Simulation summary

AuSn3 in I4/mmm / WC (remark: doubtful) / mean magnitude of the group velocity on the Fermi surface: 10.11 10⁵ m/s
Cd3Zn3S5Se in P3m1, +2% [11-20] uniaxial strain / LDA / m_e*: 0.11 m₀
Ge3SSeTe in P3m1 / PBE (remark: doubtful: the gap is so narrow that the bands may be inverted) / hole eff. mass (directional harmonic avg.): 0.107 m₀
C, sheet, +3.2% biaxial strain in its plane / SCAN / lowest zone-center optical phonon frequency (negative if imaginary): 853.7 1/cm